First-principles data

crystal & symmetry & method & result \\
\hline
In₃HfF₉ & Cc, monoclinic & r2SCAN & electron effective mass at 4° from the c axis 0.97 m0; electron effective mass along the b axis 2.2 m0; me* (4° from a*) 21 m0 \\
SrPdPuO6 & P-31c & r2SCAN & electron eff. mass (ab plane) 23 m0 \\
Li2ScNpTe4 & P2/m & r²SCAN+rVV10 & electron effective mass along the b axis 0.29 m0; me* (3° from a*) 0.49 m0; electron effective mass at 3° from the c axis 0.79 m0 \\
CaCdSnF₆ & P312, trigonal & r2SCAN & electron eff. mass (ab plane) 0.83 m0; effective electron mass in the c direction 0.69 m0 \\
RaLa3Ni2O8 & Amm2 & r²SCAN+U & electron effective mass along the b axis 0.16 m0; electron m* (∥ a) 1.2 m0 \\
Sr₂HoOsO₆ & C2/m, monoclinic & r2SCAN & effective mass of electrons normal to the (100) plane 0.59 m0; effective electron mass in the c direction 1.1 m0; electron effective mass along the b axis 1.1 m0 \\
AgMg4(AsO4)3 & I-42d & r2SCAN & electron eff. mass (ab plane) 0.39 m0; effective electron mass in the c direction 0.43 m0 \\
Ba₂EuBiO₆ & P1̄, triclinic & r2SCAN & conduction-band effective mass at 6° from [011] 3.2 m0; conduction-band effective mass at 6° from [011̄] 4.2 m0; me* (3° from a*) 15 m0 \\